Calculated properties

Calculations on the 24 Zn atoms in InGaZnO4 (amorphous, quench rate = 270 K/ps) (defect-free, melt-quenched sample 4) with r2SCAN with semicore states (remark: such values missed their lab check; a learned potential made the glass) yield an absolute zinc-67 quadrupolar coupling C_Q averaged over all zinc atoms of 25.7 MHz, a mean absolute value of C_Q (e²qQ/h) for ⁶⁷Zn in the 17 ZnO4 polyhedra of 25.4 MHz and a mean absolute value of C_Q (e²qQ/h) for ⁶⁷Zn in the 5 ZnO5 polyhedra of 24.1 MHz.